Calculated properties

crystal, case, method, result
abstraction reaction Si(CH3)4 + Cl → Si(CH2)(CH3)3 + HCl in the gas phase, -, PW6B95-D3(BJ)//ωB97X-D3(BJ), ΔH_rxn at 298 K -6.8 kJ mol⁻¹
cubic diamond (C), "Ge-C pair (Ge_C–C_i), charge +1, spin 1/2, about C1 symmetry, nucleus: C with 4 C at 1.47 to 1.58 Å, 2.24 Å from the atom with the most spin, mean of 2 alike", r2SCAN on HSE06 geometries, Voronoi spin population of the atom 0.020 electrons